Computed values

| Compound | Symmetry | System | Method | Result |
|---|---|---|---|---|
| BaP3 | C2/m | Sn_P center (3-fold site), 1 in 24 | r2SCAN meta-GGA | lattice parameter along the a axis 11.86 Å; unit-cell parameter b 7.764 Å; c-axis lattice parameter 4.791 Å; avg. dopant–NN distance (3 neighbors) 2.549 Å; volume change per atom 1.950 % |
| cubic Laves phase TiCo2 | - | Fe_Co center, 1 in 16 | DFT (PBEsol) | lattice parameter along the a axis 6.555 Å; avg. dopant–NN distance (6 neighbors) 2.305 Å; volume change per atom 0.090 % |
| Ba2MgBi2 | Ibam | - | HSE06 hybrid DFT | lattice parameter along the a axis 7.558 Å; unit-cell parameter b 14.60 Å; c-axis lattice parameter 7.187 Å; mass per unit volume 6.005 g cm⁻³; ⟨d_NN⟩ 3.198 Å; average bond length from Mg to its 4 closest atoms 2.944 Å |
| Li7TaO6 | R3 | S_O center (6-fold site), 1 in 24 | HSE06 hybrid DFT | lattice parameter along the a axis 5.546 Å; c-axis lattice parameter 14.70 Å; avg. dopant–NN distance (6 neighbors) 2.295 Å; volume change per atom 3.470 % |
| HfTi5N4O6 | Cm | Si_N center (site 1 of 4), 1 in 12 | r2SCAN meta-GGA | lattice parameter along the a axis 10.02 Å; unit-cell parameter b 3.905 Å; c-axis lattice parameter 9.993 Å; avg. dopant–NN distance (4 neighbors) 2.479 Å; volume change per atom 3.055 % |
| La2SbTe3 | P4/nmm | P_Te center (site 1 of 3), 8.33% P | r2SCAN meta-GGA | lattice parameter along the a axis 4.441 Å; c-axis lattice parameter 19.09 Å; volume change per atom -1.910 % |
| Y4BSe3 | Cmmm | - | r2SCAN meta-GGA | lattice parameter along the a axis 8.155 Å; unit-cell parameter b 11.39 Å; c-axis lattice parameter 3.976 Å; mass per unit volume 5.425 g cm⁻³; ⟨d_NN⟩ 2.739 Å; average bond length from Se to its 6 closest atoms 2.923 Å |
| Y3Zn4Ga4 | C2/m | - | r2SCAN meta-GGA | lattice parameter along the a axis 8.012 Å; unit-cell parameter b 14.26 Å; c-axis lattice parameter 4.294 Å |